| compound | symmetry | case | expt. | method | result |
|---|---|---|---|---|---|
| PbCuPd5Mn3 | C2/m | - | - | DFT (r2SCAN) | volume 15.4 Å³ per atom |
| weberite-type TaLa3O7 | - | - | - | r²SCANh | volume 14.9 Å³ per atom |
| ScInI6 | R3 | - | - | DFT (r2SCAN) | magnetic moment per atom 0.00 μB per atom |
| Ga2PtCa6 | P-62m | compare: mixture | - | DFT (LDA) | V_LDA 26.28 Å³ per atom; LDA-calculated formation enthalpy ΔH_f at 0 K -0.490 eV/atom; maximum local magnetic moment (LDA) 0.00 μB |
| ZnMgTe2 | I-42d | - | - | DD-r²SCANH with spin-orbit coupling | calculated band gap E_g 2.96 eV |
| Bi2Pt2AuTe4 | P-3m1 | - | - | r²SCAN+rVV10 | magnetic moment per atom 0.00 μB per atom |
| Y2C2Te | C2/m | - | - | DFT (r2SCAN) | shear modulus 41 GPa; modulus of elasticity 105 GPa |
| Mo2Li2O7 | P-1 | (121) surface plane | - | r²SCAN+U+rVV10 | E_surf 0.53 J m-2 |
| Au4Pd2ZrHf | P2/c | (11-1) surface plane | - | DFT (r2SCAN) | E_surf 1.48 J m-2 |
| Pt2Te3 | R-3c | - | - | DFT (r2SCAN) | D_calc 10.24 g/cc; formation energy ΔE_cp relative to the most competing phases 115 meV/atom; cohesive energy per atom 3.94 eV/atom; DOS(E_F) 0.45 per eV per atom |
| Ni6GeSe2 | P-62m | - | - | hybrid DFT (HSE06) | volume 13.5 Å³ per atom |
| Ta2O5 | I4/mmm | - | Ta2O5 (phase not stated): density = 7.8 g/cm³, cohesive energy = 7.16 eV per atom (atomization enthalpy at 298 K, from measured heats, thermochemical cycle) | r²SCAN+rVV10 | D_calc 5.90 g/cc; formation energy ΔE_cp relative to the most competing phases 161 meV/atom; cohesive energy per atom 7.39 eV/atom |